Calculated properties

We ran rev-vdW-DF2//r2SCAN+rVV10 on the reaction Mo(CO)6 → Mo(CO)6* (between the inhibitors) at a full inhibitor layer of (dimethylamino)dimethyl(octyl)silane (bound by SiMe2(nOct)(NMe2) → SiC11H26N* + CH3*; 1.3 per nm²) on bare W(110) (1.48 nm² cell) (remark: not checked against measurements; the inhibitors move aside, over an unknown barrier) and found that its E(adsorbed products) − E(separated reactants) is -3.18 eV. When the reaction O-H* + HfCl4 → O-HfCl3* + HCl at a full inhibitor layer of 1,2,4-triazole (bound by triazole + OH* → C2H2N3* + H2O; 4.2 per nm²) on amorphous HfO2 with 6.7×10¹⁴ OH/cm² (1.19 nm² cell) is calculated with optB88-vdW//r2SCAN+rVV10 (remark: not checked against measurements; from a constrained structure, not a true saddle; one patch of a glass that a learned potential made), the apparent barrier (transition state vs. separated reactants) is 1.11 eV, the activation barrier from the adsorbed state is 2.55 eV and the increase in TS energy caused by the inhibitor, relative to the uninhibited surface, each at its best site is 2.60 eV. We ran transition-state theory on r2SCAN+rVV10 on the reaction C7H5O2* → C7H5O* + O* at a full inhibitor layer of benzoic acid (bound by PhCOOH → C7H5O2* + ½ H2; 5.4 per nm²) on pristine Cu(111) (1.48 nm² cell) (remark: this method missed its lab check on layers' densities and losses; faster ways of decomposing weren't searched; other bonds change too; the product can fall back, so it assumes a further step that takes 1 s; the products may lie far above their lowest places; with estimated vibrations) and found that its log10 of the site-normalized net reaction rate in s⁻¹ at 150 °C, with competing channels neglected is -22.9, its log10 of the site-normalized net reaction rate in s⁻¹ at 250 °C, with competing channels neglected is -18.6, its log10 of the site-normalized net reaction rate in s⁻¹ at 350 °C, with competing channels neglected is -15.7 and its log10 of the site-normalized net reaction rate in s⁻¹ at 450 °C, with competing channels neglected is -13.5. When the reaction O-H* + Ru(EtCp)2 → O-Ru(EtCp)* + EtCpH (Ru(EtCp)2 = bis(ethylcyclopentadienyl)ruthenium) at a full inhibitor layer of pivalic acid (bound by tBuCOOH + OH* → C5H9O2* + H2O; 2.8 per nm²), less one molecule per cell, on amorphous SiO2 with 4.1×10¹⁴ OH/cm² (1.45 nm² cell, gas at 10 Pa) is calculated with transition-state theory on rev-vdW-DF2//r2SCAN+rVV10 (remark: not checked against measurements; an unconfirmed saddle; one patch of a glass that a learned potential made; the slab has a lower form; with estimated vibrations), the base-10 logarithm of the reactive sticking coefficient, 250 °C is -19.8. We ran transition-state theory on rev-vdW-DF2//r2SCAN+rVV10 on the reaction Mo(CO)6 → Mo(CO)5* + CO* at a full inhibitor layer of 1,3-dimethylimidazol-2-ylidene (bound by IMe → C5H7N2* + ½ H2; 3.4 per nm²) on bare TiN(100) (1.78 nm² cell, gas at 10 Pa) (remark: not checked against measurements; a product has no bond to the surface, and might desorb; an unconfirmed saddle; its electronic state is in doubt; the adsorbed precursor is ionized, so this holds only at about one per cell; the product can fall back, so it assumes a further step that takes 1 s; with estimated vibrations) and found that its log10 of the site-normalized net reaction rate in s⁻¹ at 150 °C, with competing channels neglected is -9.6, its log10 of the site-normalized net reaction rate in s⁻¹ at 250 °C, with competing channels neglected is -10.8 and its log10 of the site-normalized net reaction rate in s⁻¹ at 350 °C, with competing channels neglected is -11.6. When the reaction MoCl5 → MoCl4* + Cl* at a full inhibitor layer of (dimethylamino)trimethylsilane (bound by SiMe3(NMe2) → SiC5H14N* + ½ H2; 2.2 per nm²) on pristine Ru(10-10) (0.92 nm² cell, gas at 10 Pa) is calculated with transition-state theory on optB88-vdW//r2SCAN+rVV10 (remark: not checked against measurements; its electronic state is in doubt; r2SCAN+rVV10's magnetism here may be an artefact; the product can fall back, so it assumes a further step that takes 1 s; with estimated vibrations), the log10 of the site-normalized net reaction rate in s⁻¹ at 250 °C, with competing channels neglected is -3.9, the log10 of the site-normalized net reaction rate in s⁻¹ at 400 °C, with competing channels neglected is -2.9 and the log10 of the site-normalized net reaction rate in s⁻¹ at 550 °C, with competing channels neglected is -2.3.